Computed values

Formula & Space group & System & observed & Method & Remark & Result \\
\hline
AgMn$_{2}$GaTe$_{4}$ (silver manganese gallium telluride) & I$\bar{4}$2m & on the lattice of AgMn2InTe4 & - & HSE06 & - & calculated E$_{g}$ (direct) 2.042 eV; max. atomic spin moment m$_{s}$ 4.648 Bohr magnetons \\
SnHfS$_{2}$Se$_{2}$ & Cm & - & - & HSE06+D3(BJ) & doubtful & calculated E$_{g}$ (direct) 1.075 eV \\
Al$_{4}$GaSb$_{2}$As$_{3}$ & R3m & - & - & GW (G0W0@HSE06) & - & calculated E$_{g}$ (direct) 1.175 eV \\
Sr$_{2}$ZrTiO$_{6}$ (strontium zirconium titanium oxide) & C2/m & -1.6% biaxial strain in the (001) plane & - & HSE06 & - & calculated E$_{g}$ (direct) 4.275 eV \\
ScAlN$_{2}$ (scandium aluminum nitride) & Pmc2$_{1}$ & - & - & DD-r²SCANH & - & calculated E$_{g}$ (direct) 3.796 eV \\
VCsOBrCl$_{3}$ & P1 & -1% biaxial strain in the (100) plane & - & HSE06 & - & calculated E$_{g}$ (direct) 2.154 eV \\
PbTi$_{2}$O$_{5}$ (lead titanium oxide) & Pmmn & at 6 GPa & - & evGW0@PBEsol & - & calculated E$_{g}$ (direct) 4.302 eV \\
Y3Se2SF3 & R32 & - & - & DSH+SOC & - & calculated E$_{g}$ (direct) 2.807 eV \\
AlCdSbTe & R3m & on the lattice of ZnAlSbTe & - & evGW0@r²SCAN & - & calculated E$_{g}$ (direct) 2.641 eV \\
TiSi3O8 & Pmmm & - & - & HSE06 & - & calculated E$_{g}$ (direct) 2.730 eV \\
AlSiTe & R$\bar{3}$m & +1.5% shear strain between [1-100] and [0001] & - & LDA & - & calculated E$_{g}$ (direct) 1.133 eV \\
SrBa$_{2}$SO$_{6}$ & Fm$\bar{3}$m & - & - & HSE06 & - & calculated E$_{g}$ (direct) 5.409 eV \\
ZrS$_{2}$ (zirconium sulfide) & P6$_{3}$mc & - & - & HSE06+D3 & - & calculated E$_{g}$ (direct) 2.574 eV \\
KAgBr$_{2}$ (potassium silver bromide) & P4/nmm & - & - & DD-r²SCANH & - & calculated E$_{g}$ (direct) 4.956 eV \\
AlBNAs & R3m & -3% biaxial strain in the (11-20) plane, other dimensions held & - & revM11 & - & calculated E$_{g}$ (direct) 6.601 eV \\
CsCl2 & C2/m & on the lattice of CsBr2 & - & HLE16 & - & calculated E$_{g}$ (direct) 2.591 eV \\
Mg$_{3}$Zn$_{2}$O$_{5}$ (magnesium zinc oxide) & R$\bar{3}$m & - & - & r²SCAN & - & calculated E$_{g}$ (direct) 3.639 eV \\
AgZnAlTe$_{3}$ (silver zinc aluminum telluride) & Cm & - & - & GGA-PBEsol & - & calculated E$_{g}$ (direct) 0.672 eV \\
B-type Y$_{2}$O$_{3}$ & - & +1.12% shear strain between [100] and [010] & unstrained Y2O3 (Ia-3): band gap 5.6 eV (approximate) & HSE06 & - & calculated E$_{g}$ (direct) 5.820 eV \\
TiSiO$_{4}$ & P6$_{3}$mc & - & - & r²SCAN & - & calculated E$_{g}$ (direct) 4.559 eV \\
AgBS2 & P21 & - & - & AK13 & - & calculated E$_{g}$ (direct) 1.758 eV \\
BiCuOTe & P4/nmm & - & - & r²SCAN & doubtful: the gap is so narrow that the bands may be crossed or inverted & calculated E$_{g}$ (direct) 0.362 eV \\
InB$_{3}$Sb$_{4}$ & Cm & - & - & HISS & doubtful & calculated E$_{g}$ (direct) 0.397 eV \\
AlGa$_{2}$PSb$_{2}$ & Imm2 & on the lattice of Ga2AlPAs2 & - & optB88-vdW & - & calculated E$_{g}$ (direct) 0.456 eV \\
KHI$_{2}$ & I4/mcm & -1.5% biaxial strain in the (001) plane & - & HSE06 & - & calculated E$_{g}$ (direct) 4.718 eV; strain energy per atom 1.487 meV per atom; average in-plane normal stress (+ tensile, − compressive) -0.418 GPa \\
AlBN2 & Pm & +2% uniaxial strain along [100], other dimensions held & - & r²SCAN+rVV10 & - & calculated E$_{g}$ (direct) 3.359 eV \\
Sc$_{2}$InAlN$_{4}$ (scandium indium aluminum nitride) & P4mm & - & - & rSCAN & - & calculated E$_{g}$ (direct) 0.822 eV \\
Sr$_{3}$La$_{4}$O$_{9}$ (strontium lanthanum oxide) & R32 & on the lattice of Ba3La4O9 & - & HSE06 & - & calculated E$_{g}$ (direct) 4.425 eV \\
CdIn2SiN4 & I-42m & at 5 GPa & - & GW (G0W0@HSE06) & - & calculated E$_{g}$ (direct) 2.416 eV \\
SnTiSiGeO7 & P1 & - & - & optB88-vdW & - & calculated E$_{g}$ (direct) 1.747 eV \\
Cu$_{2}$CdCl$_{4}$ (copper cadmium chloride) & P$\bar{4}$2m & on the lattice of Cu2ZnCl4 & - & PBEsol0 & - & calculated E$_{g}$ (direct) 3.234 eV \\
Cu$_{3}$PS$_{4}$ & P$\bar{4}$3m & - & - & HSE06 & - & calculated E$_{g}$ (direct) 1.504 eV; Voigt–Reuss–Hill shear modulus 31.72 GPa; isotropic Young's modulus in the Voigt–Reuss–Hill (VRH) scheme 83.61 GPa; C11 104.9 GPa; C12 62.37 GPa; C44 41.45 GPa \\